First-principles data

La$_2$Mn$_3$ZnGe$_4$ in P$\bar{4}$m2, No. 115, neutral V$_\text{La}$, 30-atom host supercell, chemical potentials taken from the elemental phases by DFT-LDA (remark: doubtful: it includes the strain energy of another functional's geometry) → formation energy 4.18 eV
Ta$_2$Te$_3$ in P2$_1$/m, No. 11 by GGA-PBEsol (remark: doubtful: the cell's symmetry or starting geometry may have kept it from a lower structure) → formation energy -0.29 eV per atom
V$_9$Te$_8$ in P1, No. 1, Bi$_\text{V}$ (site 1 of 9), 1 of 18 replaced by r²SCAN (remark: doubtful) → density of states within about 0.4 eV of the Fermi level 0.402 states/eV per atom, spin polarisation near the Fermi level 64.20 %, net spin moment of the cell 24 μB, largest spin moment on one atom 2.518 μB
Mg$_2$STe(11$\bar{2}$0) slab in R3m, No. 160, thickness t = 8.5 Å by r²SCAN → surface energy 0.38 J/m²
Rh6CoPt2, (100) film, about 11 Å thick (on the ordered crystal's own axes) by GGA-PBEsol → work function 4.90 eV
NbRh$_8$(001) slab in I4/mmm, No. 139, thickness t = 3.8 Å by r²SCAN → surface energy 2.66 J/m²
Ti$_3$Zn$_3$N in Fd$\bar{3}$m, No. 227, In$_\text{Zn}$ (6-fold site), 1 of 12 replaced by GGA-PBEsol → density of states within about 0.4 eV of the Fermi level 0.699 states/eV per atom
Co$_2$Ni$_2$Cu$_3$ in R$\bar{3}$m, No. 166 by SevenNet-0 (machine-learned potential) → shear modulus (Hill average) 52.01 GPa, Young's modulus (Hill average) 142.9 GPa, elastic constant C11 292.6 GPa, elastic constant C12 166.8 GPa, elastic constant C13 125.1 GPa, elastic constant C33 279.8 GPa
ε-HFeO$_2$(100) slab, thickness t = 8.3 Å by HSE (remark: doubtful: this k-mesh is coarse for a metal) → ionization potential 7.01 eV
SrCa$_2$In$_2$Ge in Cmcm, No. 63 by PET-MAD-S 1.6 (machine-learned potential) → formation energy -0.62 eV per atom
BaCrS$_3$(10$\bar{1}$0) slab in P6$_3$/mmc, No. 194, thickness t = 5.7 Å by GGA-PBEsol → calculated band gap 0.00 eV
Al2Se3 in I41md, Zn substituting for Al, 1 in 16 by GGA-PBEsol → substitution energy 1.66 eV